crystal, space group, case, functional, remark, result
ZrAu₂Al₂, -, "(100) film, about 8 Å thick, with Sn for the outermost Al", DFT (r2SCAN), -, workfunction 4.7 eV
(112̄0)-oriented Mg₂Cd₃S₃Se₂ surface, R3m, 4.1 Å film, PET-MAD-S 1.6+D3(BJ) (machine-learned potential), -, surface energy γ 0.5 J/m2
MgZn5S5Se, Pm, "neutral S vacancy (site 5 of 5), 24-atom cell", hybrid DFT (HSE06), -, mean radial displacement of the defect's first coordination shell (positive outward) -0.161 Å; largest atomic shift in the host crystal 0.559 Å
Sr₂Rh₃Pt, R3̄m, "Rh_{Pt}⁰, 24-atom cell, from the pure elements", OFR2, doubtful: it includes the strain energy of another functional's geometry, formation energy E_f 1.2 eV
Co₆ZnCd₂Si₃, Cmmm, -, DFT (PBEsol), doubtful: it relaxed to a cell whose proportions differ from the given one's by over 8%, volume per atom 12 A^3/atom
ZrAl2Si, I4/mmm, "(100) surface, 9.6 Å film", hybrid DFT (HSE06), -, workfunction 4.4 eV
MoWO₆, P1̄, -, vdW-DF-C09, doubtful: it includes the strain energy of another functional's geometry, formation energy per atom -2.2 eV per atom
Co₃PtCu₄, P2/m, -, DFT (PBEsol), -, electronic density of states near the Fermi level (within about 0.4 eV) 0.961 states/eV per atom; spin polarization near E_F -58.76 %; largest atomic spin magnetic moment 1.755 Bohr magnetons
NiAgCu2, R-3m, "(11-20) surface, 5.2 Å film", DFT (PBEsol), -, surface energy γ 1.7 J/m2
LuBiO4, C2/c, "neutral Lu vacancy, 24-atom cell", HISS, -, calculated maximum gap around the Fermi energy 1.990 eV; calculated energy separation between the highest filled and lowest empty states 1.990 eV; total magnetization of the cell 3 Bohr magnetons; largest atomic spin magnetic moment 0.884 Bohr magnetons
Nb₅W, Cmmm, -, hybrid DFT (HSE06), -, electronic density of states near the Fermi level (within about 0.4 eV) 1.028 states/eV per atom
Sr6HfO8, Fm-3m, -, DFT (r2SCAN), -, polycrystalline longitudinal elastic wave velocity v_l 5.728 km s⁻¹; shear sound speed (polycrystalline) 3.353 km s⁻¹; elastic Debye temperature θ_D 427.2 K
Hf₂IrSi₂, C2/m, -, DFT (PBEsol), -, electronic density of states near the Fermi level (within about 0.4 eV) 0.357 states/eV per atom
AlNbO4, P2/c, "(001) surface, 9.7 Å film", hybrid DFT (HSE06), -, valence band maximum below the vacuum level 7.8 eV
(112̄0)-oriented IrCo₄Ag₃ surface, P3m1, 5.3 Å film, DFT (r2SCAN), -, surface energy γ 1.6 J/m2
Pb₂As₃O₆Br, P2₁/m, "S_{Br}, 1 in 4", HISS, doubtful, calculated maximum gap around the Fermi energy 2.320 eV